PBEsol run on alpha-Cr₂Ti, Ti-site Li, on 1 of 8 sublattice sites finished: energy of substitution = 3.0 eV
r²SCAN run on Co₂Zr₃Mg (110) surface (P4/mmm, tetragonal), film thickness 4.3 Å finished: computed band gap Eg = 0.0 eV
r2SCAN+SOC run on Ta₄HfC₅ (I4/m, tetragonal) finished: volume per atom = 11 Å3/atom
r²SCAN run on ZnSiPAs (I2₁2₁2₁, orthorhombic) finished: unit-cell parameter a = 5.471 Å, length of lattice vector b = 5.510 Å, c-axis lattice parameter = 10.69 Å
r²SCAN run on MnSeF (P3m1, trigonal), atomically thin sheet, 4L (remark: doubtful) finished: vacuum work function = 5.6 eV
PET-MAD-S 1.6 (machine-learned potential) run on Au2Cu3 (R-3m) finished: ΔHf = 0.1 eV atom⁻¹
PBEsol run on In₇Pd₂Ca (I4/mmm, tetragonal) finished: K0 = 67 GPa
PBEsol run on Cu₃MgSr₂As₄ (C222, orthorhombic), Cu-site Mn (5-fold site), on 1 of 9 sublattice sites (remark: doubtful) finished: energy of substitution = 0.5 eV
HLE17 run on PtSe₂Br₂ (C2/m, monoclinic), atomically thin sheet, thickness 1 layer finished: electron affinity χ = 7.0 eV
PET-OMat-S (machine-learned potential) run on half-Heusler BiPdDy, Pd-site Cu, on 1 of 8 sublattice sites finished: energy of substitution = 1.4 eV
PBEsol run on Ni₂Co₃Ru₃ (Pmm2, orthorhombic) finished: unit-cell parameter a = 4.094 Å, length of lattice vector b = 5.116 Å, c-axis lattice parameter = 4.423 Å, volumetric mass density = 10.71 g/cm^3, mean nearest-neighbour (NN) spacing = 2.493 Å, mean Ni–neighbor distance (12 nearest neighbors) = 2.538 Å
HSE06 run on SnPb₃Se₄ (010) surface (C2/m, monoclinic), film thickness 10.7 Å finished: computed band gap Eg = 0.2 eV
HSE06 run on SnBa₄Te₃S₁₂ (Pm, monoclinic) (remark: doubtful: the result may have an error that comes from the set-up or the analysis) finished: reflectance R at λ = 589 nm = 32.14 %, refractive index at 589 nm = 3.589, absorption index k at 589 nm = 0.309, refractive index at 193 nm = 1.947, absorption index k at 193 nm = 1.925
MGGAC run on TaNb2Mo5 (I4/mmm) finished: electronic DOS in a window of about ±0.4 eV centered on the Fermi energy = 0.566 states/eV per atom
r²SCAN run on Ba4Se2IBr (P2/m), neutral I vacancy, 32-atom cell, from the pure elements finished: formation energy = 3.6 eV
N12 run on AlZn₂Mg₂ (P4/mbm, tetragonal) (remark: without LO-TO splitting) finished: top zone-centre optical mode = 291 cm^-1